An unsupported nanowire of diameter 0.45 nm with its axis along [101̄0], made of niobium disilicide (NbSi₂) (#180) (Nb₃Si₆ per period, 9 atoms in total) was studied in r²SCAN (remark: not checked against measurements; partly reconstructed from the ideal cut), where its excess energy with respect to bulk at 0 K equals 1.684 eV/atom and its excess energy per unit nominal surface area at 0 K equals 2.07 J/m².

Within r2SCAN+rVV10, one He atom in P-doped silica glass (PSG, atomic P/Si = 1/8, Si₃₂P₄O₇₄ supercell) (most stable location in one simulation box, center-to-nearest-atom distance in undisturbed glass: 2.95 Å, shortest contact: He···O 2.96 Å) (remark: not checked against measurements; the glass is a bond-switching model) is found to have a dissolution energy (referenced to the free gas, negative if favorable) of -0.04 eV and a zero-point energy correction to the solution energy of 0.02 eV.

Within r2SCAN + Kubo-Greenwood on PBEsol geometries, random vacancies on the Ta sublattice of tantalum mononitride (TaN) (#187) (c = 2.9/100 per lattice site, or 6% relative to Ta sites only, static ions, directional average) (remark: not checked against measurements; the cells have too few levels near the Fermi level for a sure extrapolation; unreliable and perhaps mostly an artifact, as the method gives even the perfect crystal a sizable resistivity; the host has few or slow carriers, so it may be off severalfold) is found to have a residual electrical resistivity of 705 μΩ cm and a residual electrical resistivity normalized by defect concentration of 240 μΩ cm per % of sites.

the removal of one fluorine atom from an isolated C₂F₃I molecule to leave CFICF (parent molecule: trifluoroiodoethylene) was studied in r2SCAN-D4//ωB97X-D3(BJ) (remark: not checked against measurements), where its bond dissociation energy (BDE) at 0 K equals 5.24 eV.

Within PBE0-D3(BJ), the gas-phase reaction La(OiPr)3 → La(OiPr)2 + OiPr is found to have a La-L bond length in the reactant (L = leaving ligand, bound through O) of 2.142 Å, a total Wiberg-Mayer bond order to the dissociating ligand of 1.01, a reciprocal of the compliance constant of the bond that breaks of 228 N/m, a net charge on the dissociating ligand in the undissociated reactant from Bader analysis of -0.71 e and a bond snapping energy (electronic, unrelaxed fragments) of 454 kJ mol⁻¹.

Within ωB97M-V/SMD//B3LYP-D4, the aqueous oxidation of the Ge-Si bond of Ge(SiH3)(OH)2-SiH3 (a cluster model of SiGe) by HO2⁻ (1 further explicit water, etchant at 1 mol/L, multistep oxidation) (remark: this method missed its lab check; no saddle was found, so a constrained structure stands in for it; with so few waters the separated reactants lie too high, so the etchant seems too reactive) is found to have an electronic energy of the second transition state (Ge–Si bond breaking) with respect to the isolated reactants of -62.1 kJ mol⁻¹.

The reaction Si-CH3 + HBr → Si-Br + CH4 of one molecule with one Si-CH3 bond in amorphous hydrogenated silicon carbonitride (a-SiCN:H) containing 39 at.% hydrogen (Si₃₆N₂₂C₂₈H₅₄ model) (attack on Si bonded to 2 N and 2 C, cleaving one 1.87 Å bond to C that carries 3 H and 1 Si, at 110°, 111° and 113° to that bond, site chosen for low product energy) was studied in transition-state theory on r2SCAN+rVV10 (remark: not checked against measurements; the glass is a bond-switching model; may be several orders of magnitude too high; no tunnelling or back reaction), where its common logarithm of the rate constant in s⁻¹ at T = 25 °C, given a molecule neighboring the bond equals 4.6 and its lg r at 25 °C (reaction frequency r per bond in s⁻¹, gas uptake equilibrated at 1 bar) equals -8.1.

A hydrogen interstitial defect in α-aluminium oxide (#167) (charge -1, atom: O with 4 Al at 1.84 to 2.16 Å, 3.5 Å from the defect) was studied in r2SCAN ΔSCF (remark: such values missed their lab check), where its O 1s core-level shift relative to the perfect crystal equals -0.60 eV, its initial-state term of ΔEB(O 1s) (defective minus perfect crystal) equals -0.54 eV and its ΔEB(O 1s) due to final-state effects (vs. the pristine host) equals -0.06 eV.

Within rev-vdW-DF2, AlHCp adsorbed on Al-terminated Al3Ti(110) (remark: this method missed its lab check) is found to have a reaction energy of formation from solid aluminum, gaseous CH₄ and gaseous H₂ of 4.61 eV.

Within ωB97M-V//ωB97X-D3(BJ), gaseous AlMe2(nBu) (name: butyldimethylaluminium) (remark: the ion is at best metastable) is found to have a root-mean-square radius of the excess electron's orbital at the optimized anion geometry of 2.6 Å.

Within ωB97M-V//ωB97X-D3(BJ), gaseous AlMe2(OtBu) (name: (tert-butoxo)dimethylaluminium) (remark: not checked against measurements) is found to have a vertical ionisation energy (VIE) of 9.49 eV and an IE_ad of 8.90 eV.

Within rev-vdW-DF2, the reaction MoHCp2* → MoCp2* + H* on Mo(110) (remark: this method missed its lab check) is found to have a barrier height from the adsorbed reactant to the transition state of 0.10 eV.

the elementary step NH₃* → NH₂* + H* on Ru(0001) precovered with 1.3 cyclopentadienyl groups per nm² (A = 1.59 nm²) was studied in r2SCAN+rVV10//rev-vdW-DF2 (remark: the same calculation in rev-vdW-DF2 missed its lab check on clean surfaces' barriers; the clean surface's cell may differ in width), where its transition-state destabilisation relative to the clean surface, both energies referenced to the gas (positive = less stable) equals 0.16 eV.

Within r2SCAN+rVV10, the band of the Ge-Cl stretch of Cl bonded to Ge (one mode per cell) at the reacting site after the step HfCl4 → HfCl3* + Cl* on clean Ge(100)-p(2×2) with buckled dimers (simulation cell of 1.3 nm²) (remark: the product may have lower forms) is found to have a harmonic vibrational frequency of 370 cm⁻¹.

A complex of a substitutional boron impurity at the silicon site and a substitutional phosphorus impurity at the silicon site in beta-silicon nitride (charge -1, spin 1/2, about C1 symmetry, nucleus: N with 1 B at 1.60 Å, 1 P at 1.67 Å and 1 Si at 1.76 Å, 1.67 Å from the atom with the most spin) was studied in HSE06 (remark: this charge is never the stable one), where its p-orbital spin population in the atom's PAW sphere equals 0.048 electrons.

Within RPBE, Sn cluster with 4 atoms on W(110) (no reaction with the surface) (remark: the same calculation in r2SCAN+rVV10 missed its lab check) is found to have an energy of the heaped or upright form less the flat-lying form of 1.43 eV.

a rutile TiO₂/SnO₂ (001) superlattice (7 and 1 cation planes in turn, stress-free, space group Pmna, the ideal rutile cell's axes a ≤ b, single domain at 0 K and fixed strain) was studied in r2SCAN+rVV10 with PBEsol's Born charges and ε∞ (remark: this method missed its lab check; undoped rutile TiO2 comes out much too soft), where its average static dielectric constant equals 203, its out-of-plane static dielectric constant equals 207, its static relative permittivity along the a axis equals 202, its static permittivity in the b direction equals 202 and its static dielectric tensor component εcc equals 207.

Within r²SCAN, the (325̄4) twin in WC-type MoP is found to have a smallest Mo-Mo interatomic spacing of 2.82 Å, a Mo-P distance of closest approach of 2.34 Å and a smallest P-P interatomic spacing of 2.13 Å.

A substitutional phosphorus impurity at the oxygen site in zircon-type hafnium orthosilicate was studied in HSE06 (remark: an unsure finite-size correction; the host's gap may be too narrow; not checked against measurements), where its transition level ε(5+/3+) measured from the VBM equals 2.86 eV and its transition level ε(5+/3+) measured down from the CBM equals 4.35 eV.

Y on Hf's site in free-standing monolayer 1T-HfS2 was studied in r2SCAN+rVV10 (remark: depends on the cell's size; a lower bound, as the guest's own compounds aren't counted; not checked against measurements), where its E_form (neutral, Hf-rich, hcp Y reservoir) equals 0.56 eV and its E_form (neutral, S-rich, hcp Y reservoir) equals -4.65 eV.

An O atom (bonded to 3 In and 1 Zn; 2.99 Å from the defect) at an O vacancy holding one H (charge -1; as H on metal; the missing O was bonded to 2 In and 1 Ga; nearest metals In at 2.0 Å, In at 2.3 Å, Ga at 2.4 Å, Ga at 3.0 Å and Zn at 3.5 Å) in amorphous indium gallium zinc oxide with an atomic ratio of In:Ga:Zn = 3:1:2 was studied in LAK on r2SCAN geometries (remark: such values missed their lab check; a learned potential made the glass; metals trap two of the electrons, and in HSE06 such forms are almost never as stable as charge +1), where its ¹⁷O quadrupole coupling C_Q (eQV_zz/h) equals 3.73 MHz.

Within PBEsol on rescaled r2SCAN geometries, a freestanding 0.32-nm-thick (001)-oriented thin film of rhodium silicide (RhSi) (#62) ([010] transport at 300 K, 4 atomic layers, two Si-terminated surfaces with an as-cut outer Si–Rh interlayer distance of 0.93 Å) (remark: not checked against measurements; the relaxation wasn't fully converged; functionals differ widely on its moments) is found to have a width-normalized ballistic conductance at ΔEF = -0.2 eV of 3.54 G₀/nm, a width-normalized ballistic conductance at ΔEF = -0.1 eV of 5.06 G₀/nm, a width-normalized ballistic conductance at ΔEF = +0.1 eV of 4.87 G₀/nm and a width-normalized ballistic conductance at ΔEF = +0.2 eV of 4.02 G₀/nm.

Within scalar-relativistic CCSD(T), an isolated pair of neutral Be and In atoms (lowest electronic state found, classical scattering by the repulsive part of the potential, by centre-of-mass energy) (remark: not checked against measurements) is found to have a diffusion cross-section Q⁽¹⁾ at E = 100 eV of 2.42 Å², a diffusion cross-section Q⁽¹⁾ at E = 300 eV of 1.33 Å², a diffusion cross-section Q⁽¹⁾ at E = 1000 eV of 0.579 Å² and a diffusion cross-section Q⁽¹⁾ at E = 3000 eV of 0.241 Å².

Within RPBE//rev-vdW-DF2, the reaction IrCp(CO)2(g) + AlI3(g) + 1/2 H2(g) → IrAl(s) + CpH(g) + 2 CO(g) + 3/2 I2(g) (remark: this method missed its lab check, putting depositions too far uphill) is found to have a reaction energy from total electronic energies of 2.19 eV, a Gibbs free energy of reaction at 200 °C and 1 bar partial pressure of each gas of 0.88 eV, a Gibbs free energy of reaction at 300 °C and 1 bar partial pressure of each gas of 0.62 eV and a Gibbs free energy of reaction at 400 °C and 1 bar partial pressure of each gas of 0.37 eV.